First-principles data

- bare Si(100), with buckled dimers (p(2×2)), B atom (bonded to 3 Cl, and to Si of the surface) of intact adsorbed BCl3, coverage 0.85 per nm²: r2SCAN on r2SCAN+rVV10 geometries (remark: at best metastable, as a reacted form is lower) net Bader charge of the boron atom in the ground state 1.22 e, Bader charge of B with the core hole (hole charge included) -0.07 e, Bader electron gain ΔN of the adsorbate in response to core ionization (overestimates the transferred charge) 0.71
- boron-doped wurtzite Ga₀.₇₅Sc₀.₂₅N (4.17% of cation sites), stress-free, Ga₃₄Sc₁₂B₂N₄₈ SQS supercell, one configuration, monodomain: r2SCAN+rVV10 (remark: not checked against measurements) second-order elastic constant C11 307 GPa, second-order elastic constant C12 146 GPa, second-order elastic constant C13 123 GPa, second-order elastic constant C33 269 GPa, second-order elastic constant C44 84 GPa